Calculated properties

| crystal | space group | case | observed | theory | remark | result |
|---|---|---|---|---|---|---|
| Zn2AsBr | I-42d | - | - | r2SCAN+D3(BJ) | - | hole mass (harmonic mean over directions) 0.705 m_e |
| CdBePH | P3m1 | - | - | PET-OMAD-S (machine-learned potential) | - | volume 13.0 Å³/atom |
| ZrSn2S5Se | P3m1 | - | - | HSE06+D3(BJ) | - | elastic constant C13 14.34 GPa; elastic constant C33 44.46 GPa; elastic constant C44 13.68 GPa; Poisson's ratio (Hill average) 0.233 |
| ScPd4ZnGa2 | P4/mmm | - | - | MACE-MPA-0 (machine-learned potential) | doubtful: it relaxed to a cell whose proportions differ from the given one's by over 8% | lowest optical phonon at the zone centre (negative if imaginary) 77.24 cm⁻¹ |
| NiO | R-3m | - | ordered moment = 1.8 μB (NaCl type, rhombohedrally distorted, for Ni) | HSE06 hybrid DFT | - | largest spin moment on one atom 1.701 μB |
| MgCdZnO3 | P-3m1 | -1% uniaxial strain along [0001] | - | r2SCAN meta-GGA | - | mean transverse strain 0.284 % |
| In2SbBi | P-4m2 | - | - | DFT-LDA | - | volume 35.2 Å³/atom |
| zircon-type LuVO4 | I41/amd | - | thermal conductivity = 9.77 W/(m K) (zircon type, along c), thermal conductivity = 7.96 W/(m K) (zircon type, along a) | r2SCAN meta-GGA | - | mean lattice thermal conductivity at 300 K 7.163 W/(m K); lattice thermal conductivity across the c axis at 300 K 6.881 W/(m K); lattice thermal conductivity along the c axis at 300 K 7.729 W/(m K); mean lattice thermal conductivity at 300 K with a single isotope of each element 7.170 W/(m K) |
| CaAu2GaAl | I-4m2 | - | - | HSE06 hybrid DFT | - | theoretical band gap 0.00 eV |
| ordered HfPtZn0.5Hg0.5 | C2/m | ε_biax = +0.8% in the (001) plane | - | optB86b-vdW | - | theoretical band gap 0.00 eV |
| SrAgZn2Ga | Imm2 | - | - | r2SCAN meta-GGA | - | density of states within about 0.2 eV of the Fermi level 0.426 states/eV per atom; Drude plasma energy (mean over directions) 5.282 eV; resistivity times mean free path, ρλ (mean over directions) 14.34 10⁻¹⁶ Ω m² |
| TiNi2Si2 | I4/mmm | at 10 gigapascals | - | SevenNet-0 (machine-learned potential) | - | volume 12.4 Å³/atom |
| ordered Mg0.375Hg0.125Zn0.5Se | P3m1 | - | - | DFT (PBEsol) | - | formation energy -0.79 eV/atom |
| Sr2ScNbO6 | C2/m | - | - | r2SCAN meta-GGA | doubtful | mean electron effective mass 0.75 m_e |
| WRh2Al | I4/mmm | on the lattice of TaRh2Al | - | WC | - | density of states within about 0.2 eV of the Fermi level 0.953 states/eV per atom; mean Fermi velocity 2.817 10⁵ m/s |
| BeZn3S4 | P-43m | - | - | mBJ | - | mean electron effective mass 0.30 m_e |